{"compound": "ZnInGaO4", "space_group": "R3m", "system": "Ta on Ga's site", "method": "r2SCAN with HSE06 band edges", "remark": "a further charge may be stable", "upper limit of the stable charge-state range [e]": 2, "lower end of the stable charge-state range [e]": 0.00}
{"compound": "hexagonal La2O3", "system": "Sb-for-La substitution", "method": "HSE06", "Sb–O nearest-neighbour bond length for charge +2 [angstrom]": 2.02, "Sb off-site displacement, q = +2 [angstrom]": 0.24, "Sb–O nearest-neighbour bond length for charge 0 [angstrom]": 2.04, "Sb off-site displacement, q = 0 [angstrom]": 0.21}
{"compound": "GaN", "system": "B–vacancy complex (B_Ga–V_Ga), charge -3, atom: B with 4 N at 1.50 to 1.72 Å, part of the defect", "method": "HSE06 ΔSCF on r2SCAN geometries", "remark": "such values missed their lab check, which had only other elements", "B 1s binding energy minus that of boron substituting for gallium in charge state 0 [eV]": -1.49}
{"compound": "diamond cubic Si", "space_group": "Fd-3m", "system": "Pt on Si's site, charge +1, spin 1/2, about C3v symmetry, nucleus: Si with 3 Si at 2.35 to 2.36 Å and 1 Pt at 2.37 Å, with the most spin", "method": "DD-PBE0 on HSE06 geometries", "remark": "the isotropic part lacks core polarization", "²⁹Si isotropic hyperfine coupling constant [MHz]": -64.1, "²⁹Si anisotropic hyperfine parameter b (with A∥ = a + 2b) [MHz]": -25.8}
{"compound": "F on O's site in amorphous In-Zn oxide (In:Zn = 1:3)", "system": "mean over sites, Fermi level at the conduction band minimum, against ½F2 and ½O2", "method": "HISS", "remark": "a learned potential made the glass; not checked against measurements; the sites that gave a value needn't be typical; some sites trap no further electrons; some of its traps are shallow in r2SCAN, and may ionise in a larger cell", "charged-state formation energy (q = -1) [eV]": 1.24}
{"compound": "gaseous ZrCpBr", "system": "name: bromo(cyclopentadienyl)zirconium", "method": "ωB97M-V//ωB97X-D3(BJ)", "proportion of Zr 4d character in the vertically ionised molecular orbital [%]": 55, "proportion of Zr 5s character in the vertically ionised molecular orbital [%]": 40, "√⟨r²⟩ of the orbital emptied upon vertical ionization [angstrom]": 1.8}
{"compound": "NHNH(a) → 2 NH(a) over Ru(0001)", "method": "RPBE//rev-vdW-DF2", "remark": "not checked against measurements", "ΔE of reaction with adsorbates at infinite separation [eV]": -2.13}
{"compound": "amorphous phase of In-Ga-Zn-O with 3:1:2 cation stoichiometry", "system": "Ga atom (bonded to 4 O; 3.75 Å from the defect) at interstitial H (charge -1; as a hydroxyl; nearest metals In at 2.7 Å, In at 2.8 Å, In at 2.8 Å, Ga at 2.9 Å and Zn at 3.3 Å)", "method": "r²SCAN", "remark": "such values missed their lab check; a learned potential made the glass; it may ionize in a larger cell; metals trap two of the electrons, and in HSE06 such forms are almost never as stable as charge +1", "⁷¹Ga quadrupolar coupling constant C_Q [MHz]": 12.4, "η_Q": 0.71}
{"compound": "gaseous W(OMe)4⁺", "system": "doublet, cation of: tetramethoxotungsten", "method": "ωB97X-D3(BJ)", "net atomic charge of tungsten in the Hirshfeld scheme [e]": 0.92, "Hirshfeld charge per OMe ligand [e]": 0.02, "Hirshfeld ρ_s(W)": 0.77, "Hirshfeld spin on each OCH3 ligand": 0.06}
{"compound": "F-for-O substitution in amorphous In-Zn oxide with 1 In to every 1 Zn", "system": "at an O site originally bonded to Zn at 1.93 Å, Zn at 1.95 Å, In at 2.05 Å, Zn at 2.18 Å, Fermi level at the conduction band minimum, against ½F2 and ½O2", "method": "HSE06 (relaxed in HSE06)", "remark": "a learned potential made the glass; not checked against measurements; one site in one model", "charged-state formation energy (q = +1) [eV]": -1.21}
{"compound": "clean Mo(110)", "system": "reaction MoO2Cl2 → MoO2Cl* + Cl* at a full inhibitor layer of trimethylamine (bound by NMe3 → C3H8N* + ½ H2; 3.3 per nm²), less one molecule per cell,, 1.54 nm² cell", "method": "rev-vdW-DF2//r2SCAN+rVV10", "remark": "not checked against measurements; its electronic state is in doubt", "reaction energy from the separated reactants to the adsorbed products [eV]": -4.47}
{"compound": "regular O atom near the interface of amorphous SiO2 on β-Ga2O3(-201)", "system": "5.8 Å into the amorphous SiO2 from interface 2, total charge +1, reaction: among the atoms of O-H, a step that breaks O-H and forms O-H", "method": "HISS", "remark": "one path at one site in one model; not checked against measurements", "ΔE = E_final − E_initial [eV]": 0.30}